Calculated properties

Formula & Space group & Case & Functional & Remark & Result \\
\hline
ZrF4(s) & C2/c & etch reaction ZrF4(s) + 2 C2H6(g) → ZrF2(C2H5)2(g) + 2 HF(g) & ωB97M-V//r2SCAN+rVV10 & only r2SCAN+rVV10 has a lab check's verdict & overall energy of reaction per atom etched 7.55 eV \\
W & Im-3m & (112)[-1-11] shear loading, all other σij = 0 & DFT-r2SCAN & - & modulus of rigidity at low strain 173 GPa \\
AlN2Ti & I41/amd & Si diffusion via vacancies, ordered-alloy cell, substitutional defect at N as a complex with a N monovacancy & DFT-r2SCAN & - & q_Bader(Si) at the transition state -0.66 e; Si magnetic moment at the saddle point 0.0 μ_B; relaxation volume at the saddle point 19.2 Å3; nearest silicon-nitrogen distance at the transition state 1.70 Å \\
substrate-free HfO2 film with a thickness of 6 cation layers, cut parallel to the (010) plane of the polar Pca21 crystal & - & c-axis polarization, substitution of 2 F for one O on both sides of the slab (1 per side, cell area 26 Å²) & r2SCAN+rVV10 & not checked against measurements & mean cation–anion bond length in cation layer 1 (numbered from the surface, average of the two faces) 2.072 Å; mean cation–anion bond length in cation layer 2 (numbered from the surface, average of the two faces) 2.130 Å; mean cation–anion bond length in cation layer 3 (numbered from the surface, average of the two faces) 2.134 Å \\
the reaction Ru(Me-amd)2(CO)2(g) + 5 CH3CH2OH(g) → Ru(s) + 5 CH3CHO(g) + 2 CH2CO(g) + 2 N2(g) + 6 CH4(g) & - & Me-amd: N,N'-dimethylacetamidinate & ωB97M-V with measured sublimation enthalpies & this method missed its lab check & ΔH_rxn(298 K) 0.38 eV \\
single Au adatom on 1L-WSe2 & - & not reacted with the substrate & r2SCAN+rVV10 & this method missed its lab check & E_bind vs. free atom (> 0 if bound) 0.95 eV \\
aqueous [Zr(C2H2O3)(OH)2(H2O)3] & - & pentagonal bipyramidal, singlet, ligand bound by 1 alcohol O and 1 carboxyl O; ligand, in any protonation state: glycolate & B3LYP-D4/C-PCM with 12 explicit outer waters & - & mean bond length from Zr to the ligand's alcohol O 2.088 Å; dav(Zr–O_carboxyl) 2.181 Å; mean Zr–O(hydroxo) distance 2.063 Å; mean Zr–O(H2O) bond length 2.313 Å; hydrogen-bond number NHB (donor: solute, acceptor: outer waters) 7; count of accepted hydrogen bonds from outer-sphere water 6 \\
the aqueous cleavage of the Si-N bond of Si(NHSiH3)2F-NHSiH3 (a cluster model of silicon nitride) by H2F3⁻ & - & 3 further explicit waters, etchant at 1 mol/L, associative path & B3LYP-D4/C-PCM & this method missed its lab check; ωB97M-V's Si-N barriers are far below those from measured etch rates & free energy difference at 25 °C between the two points that fix the ωB97M-V barrier (upper minus lower) 53.1 kJ/mol \\
OZn & - & vacancy-Al pair (V_Zn–Al_Zn), charge 0, spin 1/2, about C1 symmetry, nucleus: Zn with 4 O at 1.93 to 2.01 Å, 2.01 Å from the atom with the most spin & DFT-HSE06 & the isotropic part lacks core polarization & ⁶⁷Zn principal hyperfine coupling constant (smallest in magnitude) -13.0 MHz; middle ⁶⁷Zn A-tensor principal value (ordered by magnitude) -18.9 MHz; ⁶⁷Zn HFC tensor eigenvalue of greatest magnitude -19.8 MHz \\
Si0.5Ge0.5(100), with OH on each dimer's Si and H on its Ge, on alternate sides of the row, after replacing 1.6 OH per nm² by Cl & - & periodic surface cell, 1.23 nm² in area & RPBE//r2SCAN+rVV10 & one random arrangement of the alloy; r2SCAN+rVV10 missed its lab check on level shifts & vacuum potential energy step change from the unmodified surface, relative to the deep-slab potential 0.40 eV \\
CW2 & P-31m & Ni atom occupying a W lattice site, Δμi ≤ 0 and vacancy E_f ≥ 0 as the only bounds on the rich limits, no limits from other compounds & PBEsol on r2SCAN geometries & not checked against measurements & Ni impurity formation energy in the W-rich limit, referenced to bulk Ni 0.68 eV; Ni impurity formation energy in the C-rich limit, referenced to bulk Ni 0.58 eV \\
Al & Fm-3m & Mn-F pair (Mn on Al's site and F off-centre on a vacant Al site), cell with 108 lattice sites, actual separation 3.32 Å, nominal site separation 2.82 Å, 1 bridging host atom, F 3-fold coordinated to Al & RPBE on rescaled r2SCAN geometries & the same calculation in r2SCAN missed its lab check on indium's pairs in Cu and Ag; takes r2SCAN's k-mesh correction, which is too large for this functional; may include binding to the vacancy beside F; may not be converged with the k-mesh & binding energy Eb (positive values indicate an attractive interaction) -0.089 eV \\
cyclo[C(CH)CHCHCHCH]_ad + O_ad → cyclo[C(C)CHCHCHCH]_ad + OH_ad on the (211) surface of Ir & - & - & harmonic transition-state theory on RPBE//rev-vdW-DF2 & - & log10 of the forward rate coefficient in s⁻¹ per surface site at 200 °C, for unit coverages of the reactants -2.0; log10 of the forward rate coefficient in s⁻¹ per surface site at 300 °C, for unit coverages of the reactants 0.7; log10 of the forward rate coefficient in s⁻¹ per surface site at 400 °C, for unit coverages of the reactants 2.6; log10 of the site-normalized backward rate constant in s⁻¹ at unit coverages, 300 °C -1.5 \\
RhSi & Pnma & Ti atom occupying a Si lattice site & PBEsol + defect scattering theory & not checked against measurements; only the initial slope, as a whole at.% may add far less & average residual resistivity per at.% over crystal directions, dilute limit 79.8 μΩ cm per at.% \\
gas-phase reaction Al(N(CH3)2)3 → AlH(N(CH3)2)2 + CH3NCH2 & - & - & r2SCAN+rVV10//PBE0-D3(BJ) & the same calculation in ωB97M-V missed its lab check on main-group barriers; the saddle lies below the separated products & ΔH‡_298 (single step) 165.1 kJ/mol \\
sinoite (N2OSi2) & - & H-P pair (H_i–P_Si), charge -1, spin 1/2, about C1 symmetry, nucleus: H with 1 N at 1.03 Å, part of the defect, 2.75 Å from the atom with the most spin & DFT-HSE06 & this charge is never the stable one & ¹H Fermi contact coupling -0.22 MHz; ¹H anisotropic hyperfine constant b (A∥ = a + 2b) 2.43 MHz; net unpaired spin inside the atomic Voronoi polyhedron 0.002 electrons \\
Al0.83Sc0.17N in the flat-layer P6_3/mmc-type hexagonal structure (planarity imposed), 33.3% of cation sites occupied by Ga & - & zero stress, one Al24Ga16Sc8N48 special quasirandom structure (SQS) & HSE06 on r2SCAN+rVV10 geometries & not checked against measurements & valence band offset relative to the wurtzite phase (anion-aligned) 1.11 eV; CBO with respect to the wurtzite phase (anion-aligned, positive if higher than in wurtzite) 0.10 eV \\
3C-SiC & F-43m & O on C's site next to a vacancy of C, 3C polytype, charge +1, spin 1/2, about Cs symmetry, nucleus: C with 4 Si at 1.87 to 2.02 Å, 3.42 Å from the atom with the most spin, mean of 2 alike & PBEsol on HSE06 geometries & - & isotropic ¹³C hyperfine coupling constant 41.7 MHz; dipolar ¹³C hyperfine coupling constant T (A∥ = a_iso + 2T) 4.08 MHz; net unpaired spin inside the atomic Voronoi polyhedron 0.046 electrons \\
electron-induced dipolar dissociation of gaseous CH2SH into CH2⁺ and SH⁻ & - & parent molecule: sulfanylmethyl radical & CCSD(T)//ωB97X-D3(BJ) & not checked against measurements & 0 K thermochemical threshold energy 11.86 eV \\
gas-phase reaction SbH2(iBu) → SbH3 + Me2C=CH2 & - & - & r2SCAN-D4//PBE0-D3(BJ) & not checked against measurements & ΔH^‡(298 K), single step 212.2 kJ/mol \\
the gas-phase dissociative electron attachment e⁻ + ZrCl3(OEt) → ZrCl2(OEt) + Cl⁻ & - & - & r2SCAN-D4//ωB97X-D3(BJ) & not checked against measurements & 0 K thermochemical threshold energy 1.46 eV \\
Co & Fm-3m & free-standing 0.4 nm thick (111) film, d = 2 ML, current parallel to [1-21], T = 300 K & RPBE on rescaled PBEsol geometries & not checked against measurements & width-normalised ballistic conductance for a chemical potential shift of -0.2 eV 6.40 G₀/nm; width-normalised ballistic conductance for a chemical potential shift of -0.1 eV 6.75 G₀/nm; width-normalised ballistic conductance for a chemical potential shift of +0.1 eV 6.05 G₀/nm; width-normalised ballistic conductance for a chemical potential shift of +0.2 eV 5.79 G₀/nm \\
GaN & - & W atom occupying a Ga lattice site, total magnetic moment 1 μB for q = +2 and 2 μB for q = +1 & DFT-HSE06 & - & ε(2+/+) − Ev 1.91 eV; Ec − ε(2+/+) 1.30 eV \\
amorphous InGaZnO4 of low density (4.75 g/cm³) & - & In atom (neighbours O at 2.12, 2.12, 2.16, 2.20 and 2.20 Å; nearest metal Zn at 2.98 Å; 5.64 Å from the defect) at an O vacancy holding one H (charge 0; as H on metal; the missing O was bonded to 2 Ga and 1 Zn; nearest metals Zn at 1.7 Å, Ga at 1.7 Å, Ga at 2.7 Å, Ga at 3.6 Å and In at 3.8 Å) & LAK on r2SCAN geometries & not checked against measurements; a learned potential made the glass; it may ionize in a larger cell; the isotropic part lacks core polarization; this form is never the stable one in HSE06 & isotropic ¹¹⁵In HFCC 348 MHz; smallest-magnitude eigenvalue of the In-115 hyperfine matrix 331 MHz; principal value of A(¹¹⁵In) with the second-largest magnitude 332 MHz; largest-magnitude principal value of the ¹¹⁵In hyperfine tensor 379 MHz \\
In9La11Ni4 & Cmmm & r²SCAN meta-GGA geometry, axes labelled b, a, c from longest to shortest & LAK & - & ballistic conductance per unit area across the (111) plane 0.336 ×10¹⁵ S/m² \\
t-O2Zr & - & interstitial Ti atom & r2SCAN with HSE06 band edges & a lower state may be missing & ZPL energy for hole capture by the +2 charge state 3.31 eV; dFC (hole capture, initial charge state +2) 0.94 eV; average vibrational quantum for hole capture by a center of charge +2 62 meV; lower limit of the Huang-Rhys parameter for hole capture at q = +2 15.1; classical activation barrier to radiationless hole capture at a centre of charge +2 1.49 eV; PL FWHM (300 K, hole capture, initial charge +2) 0.62 eV \\
one CO on free-standing 1L h-BN with a ring hexavacancy (6 edge atoms, one H each) & - & - & rev-vdW-DF2 on r2SCAN+rVV10 geometries & r2SCAN+rVV10 missed its lab check on the few such cases measured; partly strain, at r2SCAN+rVV10's lattice constant & transition-state energy ETS for crossing the membrane, relative to the free gas 1.26 eV; barrier to pass through the sheet from its deepest physisorption well 1.37 eV \\
gas-phase ligand-exchange reaction TiI4 + TiCl4 → TiClI3 + TiCl3I & - & - & PBE0-D3(BJ)//ωB97X-D3(BJ) & not checked against measurements & H(TS) − ΣH(isolated starting reactants) at 298 K for step 1 of 2 on the singlet path 10.3 kJ/mol \\
vapor-phase conversion of TiF4 and CH3 into TiF3 and CH3F by an abstraction mechanism & - & - & CCSD(T)//ωB97X-D3(BJ) & the same calculation in ωB97M-V missed its lab check on activation energies; its basis overbinds saddles with such heavy atoms, so the barrier is probably too low & activation enthalpy at 298 K relative to the separated reactants on the doublet surface 147.0 kJ/mol \\
the reaction cyclo[CH(SiCl3)CHCHCHCH]* → cyclo[CH(SiCl2)CHCHCHCH]* + Cl* on Si-terminated C49-TiSi2(021) (axes a < c < b) & - & - & RPBE//rev-vdW-DF2 & not checked against measurements & ΔE_rxn (species adsorbed separately) -0.49 eV \\
pristine Cu(111) compared to a-Ta2O5 with a surface OH density of 4.7 per nm² & - & initial uptake of HfCl4 after the inhibitor 3-hexyne (100 Pa; a full layer wherever it stays), at 10 Pa precursor & transition-state theory on r2SCAN+rVV10 (no better than guessing on published processes) & this method missed its lab check on sticking probabilities; first steps on ideal surfaces, not a film's selectivity; one patch of a glass that a learned potential made; the limits are for a further step that takes 1 s or no time; the slab has a lower form; this approach missed its lab check on selectivity; uptake on Cu(111) is rough; uptake on Ta2O5 may be too high & log10 uptake-rate ratio, Cu(111) over Ta2O5, at 250 °C (lower bound) -10.5; log10 uptake-rate ratio, Cu(111) over Ta2O5, at 350 °C (lower bound) -11.3; upper bound on log10 of the uptake-rate ratio, Cu(111) to Ta2O5, at 250 °C -0.1; upper bound on log10 of the uptake-rate ratio, Cu(111) to Ta2O5, at 350 °C -0.3 \\
O-site vacancy in amorphous quaternary In–Ga–Zn–O, In:Ga:Zn = 1:3:6 & - & sample #5, 154 atoms & HISS + transition-state theory with r2SCAN prefactors & a learned potential made the glass; not checked against measurements & log10(D [cm²/s]) (q = +2, T = 100 °C) -25.1; log10(D [cm²/s]) (q = +2, T = 200 °C) -19.9; log10(D [cm²/s]) (q = +2, T = 300 °C) -16.5; log10(D [cm²/s]) (q = +2, T = 400 °C) -14.2 \\